According to RPBE, a sheet of PbCl2 (-0.5% uniaxial strain along a shortest lattice vector) has an E_strain of 0.176 meV atom⁻¹ and a 2D uniaxial stress σ (positive in tension) of -0.087 N/m.

At the SevenNet-l3i5 (machine-learned potential) level, InGaAlAs3 (Cm) (under uniaxial strain of -0.5% in the [001] direction) shows an E_strain of 0.104 meV atom⁻¹ and a tension-positive uniaxial stress of -0.264 GPa.

At the GGA-PBEsol level, cesium silicofluoride (Fm-3m) (uniaxially strained by +2% along [111], zero transverse strain) shows an E_strain of 0.661 meV atom⁻¹ and a tension-positive uniaxial stress of 0.517 GPa.

At the GGA-PBE level, an isolated sheet of Ga3Te2Se (biaxially strained in plane by +1.5%) shows an E_strain of 2.632 meV atom⁻¹ and an average in-plane stress (tensile positive) of 0.792 N/m.

According to PET-OMat-S (machine-learned potential), rocksalt lutetium monosulfide (Fm-3m) (-3% equibiaxial strain in (110)) has an E_strain of 17.88 meV atom⁻¹ and a mean biaxial stress (tension positive) of -5.463 GPa.

At the GGA-PBEsol level, tetragonal BaO2 (I4/mmm) (+1.6% biaxial strain in the (100) plane) shows an E_strain of 2.983 meV atom⁻¹ and a mean biaxial stress (tension positive) of 2.088 GPa.

At the PET-MAD-S 1.6 (machine-learned potential) level, SrPbZrTiO6 (Pmm2) (under uniaxial strain of -3% in the [001] direction) shows an E_strain of 4.648 meV atom⁻¹ and a tension-positive uniaxial stress of -4.152 GPa.

At the PET-OMAD-S (machine-learned potential) level, Mo2Re2ZnAl (Cm) ((100) in-plane biaxial strain of +3.6%, no out-of-plane cell relaxation) shows an E_strain of 55.08 meV atom⁻¹ and a mean biaxial stress (tension positive) of 15.65 GPa.

According to MACE-MPA-0 (machine-learned potential), Mg6ZnO7 (R-3m) (under uniaxial strain of -1% in the [11-20] direction) has an E_strain of 0.824 meV atom⁻¹ and a tension-positive uniaxial stress of -2.731 GPa.

At the PET-OMat-S (machine-learned potential) level, SnSiC2 (P63mc) (shear strain of +3% between the [1-100] and [0001] directions) shows an E_strain of 3.363 meV atom⁻¹ and a τ_shear of 2.709 GPa.

According to PET-OMat-S (machine-learned potential), CuAu-ordered InGaSb2 (uniaxially strained by +1.6% along [100], zero transverse strain) has an E_strain of 1.871 meV atom⁻¹ and a tension-positive uniaxial stress of 1.099 GPa.

According to GGA-PBEsol, Ga3Al2AsSb4 (Cm) (-3% equibiaxial strain in (001)) has an E_strain of 16.56 meV atom⁻¹ and a mean biaxial stress (tension positive) of -3.249 GPa.

According to PET-OMat-S (machine-learned potential), Mn2HgCd (Fm-3m) (+1.2% uniaxial strain along [111]) has an E_strain of 1.011 meV atom⁻¹ and a tension-positive uniaxial stress of 1.468 GPa.

At the GFN1-xTB (tight binding) level, a sheet of MoSSe (+1% uniaxial strain in its plane, at right angles to a shortest lattice vector) shows an E_strain of 0.744 meV atom⁻¹ and a 2D uniaxial stress σ (positive in tension) of 0.736 N/m.

According to PET-OMat-S (machine-learned potential), Sn2GeSi3N8 (C2) (+0.8% equibiaxial strain in (001)) has an E_strain of 1.786 meV atom⁻¹ and a mean biaxial stress (tension positive) of 3.016 GPa.

At the PET-OMAD-S (machine-learned potential) level, tetragonal strontium acetylide (under uniaxial strain of -3% in the [110] direction) shows an E_strain of 5.159 meV atom⁻¹ and a tension-positive uniaxial stress of -3.167 GPa.

According to MACE-MPA-0 (machine-learned potential), FeCoNi (P2/m) (+1.6% uniaxial strain along [001], other dimensions held) has an E_strain of 2.935 meV atom⁻¹ and a tension-positive uniaxial stress of 5.099 GPa.

At the optB86b-vdW level, WMoS2Se2 (P-6m2) (+2.4% equibiaxial strain in (0001)) shows an E_strain of 16.29 meV atom⁻¹ and a mean biaxial stress (tension positive) of 5.536 GPa.

At the MACE-MPA-0 (machine-learned potential) level, cubic barium metatitanate (Pm-3m) (-1.5% equibiaxial strain in (001)) shows an E_strain of 5.967 meV atom⁻¹ and a mean biaxial stress (tension positive) of -5.008 GPa.

According to SevenNet-l3i5 (machine-learned potential), AgCu5I6 (Pm) (-0.75% uniaxial strain along [010]) has an E_strain of 0.172 meV atom⁻¹ and a tension-positive uniaxial stress of -0.252 GPa.

According to EAM (force field), Ag2Cu2Al (R3m) ((0001) in-plane biaxial strain of +1.6%, no out-of-plane cell relaxation) has an E_strain of 5.997 meV atom⁻¹ and a mean biaxial stress (tension positive) of 3.778 GPa.

According to r²SCAN, ZrSiS (P4/nmm) (+0.8% biaxial strain in the (110) plane) has an E_strain of 1.925 meV atom⁻¹ and a mean biaxial stress (tension positive) of 2.264 GPa.

At the MEAM (force field) level, Fe5Ni (C2/m) (under uniaxial strain of +2.4% in the [010] direction) shows an E_strain of 1.679 meV atom⁻¹ and a tension-positive uniaxial stress of 1.845 GPa.

At the PET-MAD-S 1.6 (machine-learned potential) level, CdZnSeTe (Pmm2) (-1% biaxial strain in the (001) plane) shows an E_strain of 0.944 meV atom⁻¹ and a mean biaxial stress (tension positive) of -0.543 GPa.

At the GGA-PBEsol level, TaNbMo4P6 (Cm) (-4.5% equibiaxial strain in (100)) shows an E_strain of 80.96 meV atom⁻¹ and a mean biaxial stress (tension positive) of -19.51 GPa.

According to r²SCAN, BaCdBiF (P4/nmm) (under uniaxial strain of +1% in the [001] direction) has an E_strain of 0.243 meV atom⁻¹ and a tension-positive uniaxial stress of 0.286 GPa.

According to GGA-PBEsol, PbZn3Se2Te2 (Cm) (+2.4% equibiaxial strain in (010)) has an E_strain of 6.562 meV atom⁻¹ and a mean biaxial stress (tension positive) of 1.665 GPa.

At the GGA-PBE level, K6ZnS4 (P63mc) (under uniaxial strain of -1.5% in the [11-20] direction) shows an E_strain of 0.688 meV atom⁻¹ and a tension-positive uniaxial stress of -0.498 GPa.

At the r²SCAN+D3(BJ) level, chromic anhydride (Ama2) (under uniaxial strain of +3% in the [100] direction) shows an E_strain of 3.622 meV atom⁻¹ and a tension-positive uniaxial stress of 2.961 GPa.

According to PET-OMat-S (machine-learned potential), argentous fluoride (Pm-3m) ((001) in-plane biaxial strain of +2%, no out-of-plane cell relaxation) has an E_strain of 5.383 meV atom⁻¹ and a mean biaxial stress (tension positive) of 2.984 GPa.

According to PET-MAD-S 1.6 (machine-learned potential), CoNiSi4 (C2/m) (shear strain of +6.75% between the [010] and [001] directions) has an E_strain of 15.58 meV atom⁻¹ and a τ_shear of 5.768 GPa.

At the GGA-PBEsol level, Cu2InAlO4 (C2/m) (+1% equibiaxial strain in (001)) shows an E_strain of 2.176 meV atom⁻¹ and a mean biaxial stress (tension positive) of 2.933 GPa.